Calculated properties

formula  symmetry  case  functional  result
aluminum nitride  P6$_{3}$mc  PKA on the N sublattice, wurtzite, PKA bonded to 4 Al, 192-atom supercell at 0 K, recoil direction [-1 0.57 0.43 0.55], 33° from the direction to a bonded neighbor, impact parameter 1.0 Å with the Al atom 1.6 Å ahead, single trajectory at a PKA energy of 20.6 eV  r2SCAN molecular dynamics  PKA displacement magnitude Δr(t = 292.05 fs) 4.41 Å
ordered Si$_{0.5}$Ge$_{0.5}$  F-43m  PKA on the Si sublattice, 144-atom simulation box at 0 K, individual trajectory at recoil energy 11.9 eV, 4 bonded Ge neighbours, impulse along [0.27 -0.77 1] at 48° to the direction towards one of them, Si atom 3.8 Å forward along the recoil axis and 1.0 Å off it  r2SCAN molecular dynamics  PKA displacement magnitude Δr(t = 416.84 fs) 4.54 Å
C  Fd-3m  recoiling C atom, bonded to 4 C, 184-atom cell at 0 K, kicked about 3° off [111], 3° from pointing at a bonded neighbour, on a line that passes 0.1 Å from the C atom 1.5 Å ahead, one trajectory after a recoil of 35.7 eV  r2SCAN molecular dynamics  PKA displacement magnitude Δr(t = 2.45 fs) 0.55 Å; PKA displacement magnitude Δr(t = 3.79 fs) 0.75 Å; PKA displacement magnitude Δr(t = 5.23 fs) 0.80 Å; PKA displacement magnitude Δr(t = 7.05 fs) 0.75 Å; PKA displacement magnitude Δr(t = 11.37 fs) 0.48 Å; PKA displacement magnitude Δr(t = 16.95 fs) 0.17 Å
magnesia  Fm-3m  PKA on the Mg sublattice, primary knock-on atom with 6 bonds to O, given 97.2 eV of kinetic energy along [-0.1 0.11 -1], 8° from head-on with a bonded neighbor, aimed 0.3 Å wide of the O atom 2.1 Å ahead, one 184-atom simulation at 0 K  r2SCAN molecular dynamics  PKA displacement magnitude Δr(t = 34.62 fs) 3.06 Å; PKA displacement magnitude Δr(t = 51.58 fs) 3.47 Å; PKA displacement magnitude Δr(t = 77.66 fs) 3.80 Å; PKA displacement magnitude Δr(t = 114.4 fs) 4.12 Å; PKA displacement magnitude Δr(t = 170.72 fs) 3.93 Å; PKA displacement magnitude Δr(t = 258.21 fs) 4.40 Å